Crystal; Symmetry; Theory; Remark; Result
GaIrMgTi; F4̄3m; r2SCAN; signs depend on the cell's orientation; purely electronic Pockels coefficient r41 -0.24 pm/V
As₂Ba₂Mg; Cmc2₁; r²SCAN and r²SCAN+rVV10; signs depend on the cell's orientation; "purely electronic Pockels coefficient r33 -1.13 pm/V; purely electronic Pockels coefficient r23 0.50 pm/V; purely electronic Pockels coefficient r42 0.47 pm/V; purely electronic Pockels coefficient r13 0.72 pm/V; purely electronic Pockels coefficient r51 0.70 pm/V"
AgCr₂O₈Sc; I4̄m2; r2SCAN; signs depend on the cell's orientation; "purely electronic Pockels coefficient r13 8.38 pm/V; purely electronic Pockels coefficient r51 7.71 pm/V"
InTe₃Y; Ama2; r²SCAN and r²SCAN+rVV10; signs depend on the cell's orientation; "purely electronic Pockels coefficient r33 3.29 pm/V; purely electronic Pockels coefficient r23 -1.64 pm/V; purely electronic Pockels coefficient r51 -2.44 pm/V; purely electronic Pockels coefficient r13 -2.59 pm/V; purely electronic Pockels coefficient r42 -1.16 pm/V"
BaCO₃; R3m; r2SCAN; signs depend on the cell's orientation; "purely electronic Pockels coefficient r22 -1.56 pm/V; purely electronic Pockels coefficient r33 0.82 pm/V; purely electronic Pockels coefficient r13 -0.22 pm/V; purely electronic Pockels coefficient r51 -0.28 pm/V"
half-Heusler AsIrTi; F4̄3m; r2SCAN; signs depend on the cell's orientation; purely electronic Pockels coefficient r41 2.53 pm/V
AgAlSeS; Cc; r2SCAN; signs depend on the cell's orientation; "purely electronic Pockels coefficient r51 0.86 pm/V; purely electronic Pockels coefficient r42 -0.82 pm/V; purely electronic Pockels coefficient r13 0.80 pm/V; purely electronic Pockels coefficient r23 -0.77 pm/V; purely electronic Pockels coefficient r53 0.38 pm/V; purely electronic Pockels coefficient r31 0.39 pm/V"
Ag₂F₈Sr; I422; r2SCAN; signs depend on the cell's orientation; purely electronic Pockels coefficient r41 0.00 pm/V
GeLi₂S₄Sr; I4̄2m; r2SCAN; signs depend on the cell's orientation; "purely electronic Pockels coefficient r63 1.38 pm/V; purely electronic Pockels coefficient r41 1.39 pm/V"
B₆Mg₄O₁₂S; I4̄3m; r2SCAN; signs depend on the cell's orientation; purely electronic Pockels coefficient r41 -0.46 pm/V
I₃NaO₈; P4̄; r2SCAN; signs depend on the cell's orientation; "purely electronic Pockels coefficient r41 -1.74 pm/V; purely electronic Pockels coefficient r51 -1.09 pm/V; purely electronic Pockels coefficient r63 -1.46 pm/V; purely electronic Pockels coefficient r13 -0.91 pm/V"
CaZrO3; R3c; r2SCAN; signs depend on the cell's orientation; "purely electronic Pockels coefficient r33 1.51 pm/V; purely electronic Pockels coefficient r51 0.03 pm/V; purely electronic Pockels coefficient r13 0.03 pm/V; purely electronic Pockels coefficient r22 -0.38 pm/V"